{"formula": "tetragonal CaCl2Cs2I2", "sg": "#139", "case": "(100) slab, 8.1 Å film", "xc": "r²SCAN+D4", "surface energy σ [J/m2]": 0.24}
{"formula": "Bi2Se3", "sg": "R-3c", "xc": "DFT-LDA", "calculated energy band gap [eV]": 0.67, "measured": "Bi2Se3 (tetradymite, R-3m): band gap 0.27 eV (298 K)"}
{"formula": "orthorhombic AlGaNi4ScTi", "sg": "#44", "xc": "HSE06 hybrid DFT", "remark": "doubtful: it includes the strain energy of another functional's geometry", "energy of mixing ΔE_mix (reference states: ScTiNi4Al2 and ScTiNi4Ga2, both in space group P-6m2) [meV atom⁻¹]": -1.502}
{"formula": "triclinic LaNO2Ti", "sg": "#1", "case": "point defect As_{O} (site 6 of 8), 12.5% As", "xc": "HISS", "calculated ε(lowest unoccupied) − ε(highest occupied) [eV]": 1.021, "total spin moment per cell [μB]": 1, "maximum site-projected spin moment [μB]": 0.433}
{"formula": "tetragonal AsCuGaPd4", "sg": "#123", "case": "neutral point defect He_{i}, 28-atom cell", "xc": "r2SCAN meta-GGA", "displacement d_max of the most displaced host atom [Å]": 0.056}
{"formula": "monoclinic ordered Mg0.25Zn0.75S0.875Se0.125", "sg": "#8", "case": "neutral point defect V_{Mg} (site 2 of 2), 32-atom cell, from the pure elements", "xc": "r2SCAN meta-GGA", "defect formation energy [eV]": 5.99}
{"formula": "orthorhombic GeNiTa", "sg": "#62", "case": "(010) slab, 5.6 Å film", "xc": "r2SCAN meta-GGA", "average nearest-neighbor distance ⟨d_NN⟩ [Å]": 2.415, "distance between the top and bottom atomic planes of the slab [Å]": 4.383, "shortest interatomic contact [Å]": 2.320}
{"formula": "tetragonal FeK2O4Tl", "sg": "#82", "case": "point defect Ti_{Fe}, 1 in 4", "xc": "r²SCAN50", "remark": "not the ground state; doubtful: the moment doesn't fit the electron count, so bands are partly filled on this k-mesh", "calculated largest spacing between adjacent energy levels near the Fermi level [eV]": 3.637, "calculated ε(lowest unoccupied) − ε(highest occupied) [eV]": 0.000, "total spin moment per cell [μB]": 14.25, "maximum site-projected spin moment [μB]": 4.310}